Computed values

Formula  Case  Theory  Remark  Result
O substitutional at the Bi site of freestanding single-layer BiOCl  -  HSE06  the defect holds the carrier little better than the perfect sheet does; one charge is never the lowest in HSE06 (negative U); such values missed their lab check  (+1/0) charge transition level above the VBM 0.12 eV; (+1/0) charge transition level below the CBM 3.65 eV; Fermi-level position of the +1/0 charge-state transition, with the vacuum level as zero -8.06 eV
a-Ga2O3  H atom (neighbours Ga at 1.62 Å (which has 4 O), Ga at 1.83 Å (4 O); nearest O at 2.58 and 2.58 Å) at an O vacancy holding two H (charge 0; as two H on metals; the missing O was bonded to 3 Ga; nearest metals Ga at 1.8 Å, Ga at 1.8 Å, Ga at 2.5 Å, Ga at 3.1 Å and Ga at 3.5 Å)  r2SCAN  such values missed their lab check, which had only other elements; a learned potential made the glass  ²H NMR quadrupolar coupling parameter C_Q 0.087 MHz; asymmetry ηQ of the quadrupole coupling tensor 0.14
one Al atom filling a monovacancy 3.7 Å beneath the Cu(110) surface  -  rev-vdW-DF2  -  Al height above the topmost atoms of the clean surface -3.72 Å; Al off-centering distance 0.02 Å; distance from the aluminum atom to its nearest copper neighbor 2.55 Å; net Bader charge of Al 1.55 e; maximum displacement of the host atoms 0.04 Å
Sc-terminated ScSi(010) with one Sc atom in the surface plane replaced by Mo  axes c < a < b  rev-vdW-DF2  -  Mo height above the topmost atoms of the clean surface -0.40 Å; Mo off-centering distance 0.40 Å; distance from the molybdenum atom to its nearest silicon neighbor 2.63 Å; distance from the molybdenum atom to its nearest scandium neighbor 2.88 Å; net Bader charge of Mo 0.05 e; maximum displacement of the host atoms 0.08 Å
a-SiO2 with a low mass density  one H2 molecule, passing through a ring of 8 Si and 8 O at one periodic cell's bottleneck, centred 2.79 Å from the nearest atom of the undisturbed structure, closest contact 2.58 Å between H of the gas and O of the glass  r2SCAN+rVV10  not checked against measurements; the glass is a bond-switching model  gas permeation barrier, taken as the maximum insertion energy along the easiest path through the glass with respect to the free gas -0.05 eV; activation energy for diffusion, from the most stable site to the top of the easiest path through the glass 0.07 eV; zero-point energy correction to the permeation barrier 0.06 eV
gas-phase reaction [ZnMe(NMe2)]2 → 2 ZnMe(NMe2)  -  PBE0-D3(BJ)  not checked against measurements  dissociation enthalpy at 298 K 122.2 kJ mol⁻¹; ΔS_rxn at 298 K and 1 bar 173 J/(mol K)
MFM capacitor at V = 0 (film: Pca21 HfO2 (001), both electrodes: ZrN (111) with Zr termination)  film thickness 8 cation planes, misfit strain taken up by rock-salt ZrN, sharp interfaces, no domain walls, P measured from cubic fluorite  r2SCAN+rVV10  this method missed its lab check; the electrode is strained by up to 6.9%; includes any change in the interface's bonding  change in electron Schottky barrier height on polarization reversal (P away from minus toward the electrode) 0.54 eV; ferroelectric modulation of the electron barrier height after scaling to a thick film (polarisation away from minus towards the electrode) 0.60 eV; eff. screening length 0.049 Å
pyrochlore Bi2Ir2O7  r2SCAN lattice parameters and atomic positions  r2SCAN  -  mean Fermi velocity vF 3.37 ×10⁵ m/s
reaction Ta(HCl)N* → TaN* + HCl* on N-terminated ε-TaN(10-11)  -  rev-vdW-DF2  this method missed its lab check; freeing the products takes more than this barrier; only an estimate, as no saddle converged; a reactant or product has no intact minimum  activation energy (Ea) relative to the adsorbed reactant state 0.10 eV
Pt (111), bare  reaction [C6H15O3Si]* + Ru(tmm)(CO)3 → [C6H15O3Si]Ru(tmm)(CO)2* + CO (Ru(tmm)(CO)3 = tricarbonyl(trimethylenemethane)ruthenium) at a full inhibitor layer of trimethoxy(propyl)silane (bound by Si(nPr)(OMe)3 → SiC6H15O3* + ½ H2; 1.8 per nm²), 1.67 nm² supercell, gas pressure 10 Pa  transition-state theory on rev-vdW-DF2//r2SCAN+rVV10  not checked against measurements; an unconfirmed saddle; with estimated vibrations  lg(r_net / s⁻¹) per site, competing pathways excluded, T = 150 °C -18.2; lg(r_net / s⁻¹) per site, competing pathways excluded, T = 250 °C -15.1; lg(r_net / s⁻¹) per site, competing pathways excluded, T = 350 °C -13.0
reaction Ru(C2H5)Cp(CO)2* → Ru(C2H5)Cp(CO)* + CO* on Ru(0001) precovered with 10.1 H per nm²  surface cell area 1.59 nm²  harmonic transition-state theory on optB88-vdW//rev-vdW-DF2  the same calculation in rev-vdW-DF2 missed its lab check on clean surfaces' barriers; the search may have missed a lower arrangement of the layer; may be too fast, as any rise to the separated fragments isn't counted  log10 k_fwd (s⁻¹) at 200 °C 10.9; log10 k_fwd (s⁻¹) at 300 °C 11.2; log10 k_fwd (s⁻¹) at 400 °C 11.4; log10 of the reactive sticking coefficient at 300 °C, neglecting site blocking by the layer 0.0
InGaZnO4:Lu (R3m) at a doping concentration of 7.7×10²⁰ cm⁻³ (6.25% of Zn replaced)  Ga and Zn on separate crystal planes, periodically arranged neutral dopants, cell fixed to the undoped r2SCAN one, spin-orbit interaction omitted  TASK on r2SCAN geometries  the same calculation in HSE06 missed its lab check  calculated energy gap change due to doping, between the band edges of host character 0.048 eV